We ran a mean-field microkinetic model on r²SCAN+rVV10//rev-vdW-DF2 (worse than guessing on published processes) on two-step (AB) thermal ALD of Pt on single-crystal Pt(111), A = PtF6, B = SiH(CH3)3 (doses: 10 Pa for 2 s then 100 Pa for 10 s, with 5 s purges) (remark: this model missed its lab check; saturation is unsure, as dense layers rebuild the surface; no growth of Pt, with solid C favoured; that may be false, as this functional puts deposition too far uphill) and found that its net Pt GPC at 100 °C is 0.00 atoms/nm², its net Pt GPC at 200 °C is 0.00 atoms/nm², its net Pt GPC at 300 °C is 0.00 atoms/nm² and its net Pt GPC at 400 °C is 0.00 atoms/nm².